Computed values

In2 O9 Y4 (#8) / r²SCAN / average bond length from Y to its 6 closest atoms: 2.306 Å / average bond length from In to its 6 closest atoms: 2.250 Å
ordered Y2P0.5Sb0.5Bi (#10) / r²SCAN / average bond length from Y to its 6 closest atoms: 3.069 Å
Lu1 Sb1 Te1 Y1 (#12) / r²SCAN / average bond length from Y to its 6 closest atoms: 3.090 Å / average bond length from Lu to its 6 closest atoms: 3.039 Å
S3 Se2 Te1 Tl3 Y3 (#8) / r²SCAN / average bond length from Y to its 6 closest atoms: 2.855 Å